We ran RPBE against the same mixture relaxed again on Na2As7Te12 (space group C2/m) (compare: mixture) and found that its RPBE reaction energy for formation from the competing phases is 92 meV/atom.
When MgGeV2O8 (space group C2/m) (compare: mixture) is calculated with RPBE against the same mixture relaxed again, the RPBE reaction energy for formation from the competing phases is 32 meV/atom.
When Ta$_7$PtB$_8$ (space group Pmmn, orthorhombic) (compare: mixture) is calculated with RPBE against the same mixture, the RPBE reaction energy for formation from the competing phases is 6 meV/atom.